First-principles data

1. Fe(SCN)₂ (C2/m): r2SCAN+rVV10 hole density-of-states effective mass 11 m_e, valence-band effective DOS at room temperature 9.6e+20 per cm³, energy separation to the next valence band of the same spin 0.58 eV
2. CuTaPS5 (P-1): r2SCAN+rVV10 hole density-of-states effective mass 3.3 m_e, valence-band effective DOS at room temperature 1.5e+20 per cm³, splitting of the top two valence bands 0.23 eV
3. WMoSe₄ (Cmm2): r2SCAN+rVV10 hole density-of-states effective mass 0.97 m_e, valence-band effective DOS at room temperature 2.4e+19 per cm³, splitting of the top two valence bands 0.68 eV
4. PdPtS₄ (C2/m): r2SCAN+rVV10 hole density-of-states effective mass 5.7 m_e, valence-band effective DOS at room temperature 3.4e+20 per cm³, splitting of the top two valence bands 0.43 eV
5. C22H24La2O16 (P-1): r2SCAN+rVV10 hole density-of-states effective mass 8.5 m_e, valence-band effective DOS at room temperature 6.2e+20 per cm³, splitting of the top two valence bands 0.11 eV
6. Na₂H₄TeO₆ (C2/c): r2SCAN+rVV10 hole density-of-states effective mass 26 m_e, valence-band effective DOS at room temperature 3.4e+21 per cm³, splitting of the top two valence bands 0.00 eV
7. Li4HI5 (Cm): r2SCAN+rVV10 hole density-of-states effective mass 3.3 m_e, valence-band effective DOS at room temperature 1.5e+20 per cm³, splitting of the top two valence bands 0.00 eV
8. Sn₄SF₆ (Cmc2₁): r2SCAN+rVV10 hole density-of-states effective mass 1.5 m_e, valence-band effective DOS at room temperature 4.7e+19 per cm³, splitting of the top two valence bands 0.50 eV
9. NH₄CuPO₄·H₂O (P2₁/c): r2SCAN+rVV10 hole density-of-states effective mass 12 m_e, valence-band effective DOS at room temperature 1.1e+21 per cm³, energy separation to the next valence band of the same spin 0.01 eV, energy spacing ΔE between the α- and β-spin valence-band tops 0.03 eV
10. ZrVO₂Cl₂ (Pmm2): r2SCAN+U+rVV10 hole density-of-states effective mass 15 m_e, valence-band effective DOS at room temperature 1.5e+21 per cm³, energy separation to the next valence band of the same spin 0.21 eV
11. MgHSe (C2/m): r2SCAN+rVV10 hole density-of-states effective mass 6.6 m_e, valence-band effective DOS at room temperature 4.2e+20 per cm³, splitting of the top two valence bands 0.28 eV
12. SrCaI4 (P2/m): r2SCAN+rVV10 hole density-of-states effective mass 1.1 m_e, valence-band effective DOS at room temperature 3.1e+19 per cm³, splitting of the top two valence bands 0.20 eV
13. Cs₂CdZnP₂ (Ibam): r2SCAN+rVV10 hole density-of-states effective mass 1.6 m_e, valence-band effective DOS at room temperature 5.1e+19 per cm³, splitting of the top two valence bands 0.00 eV
14. Li(XeF₂)₃(AsF₆) (P2₁): r2SCAN+rVV10 hole density-of-states effective mass 24 m_e, valence-band effective DOS at room temperature 2.9e+21 per cm³, splitting of the top two valence bands 0.00 eV
15. NpTe₂Br₂ (C2/m): r2SCAN+rVV10 hole density-of-states effective mass 4.0 m_e, valence-band effective DOS at room temperature 2e+20 per cm³, energy separation to the next valence band of the same spin 0.19 eV
16. Tl2SbF5 (Cmcm): r2SCAN+rVV10 hole density-of-states effective mass 2.0 m_e, valence-band effective DOS at room temperature 7.1e+19 per cm³, splitting of the top two valence bands 0.18 eV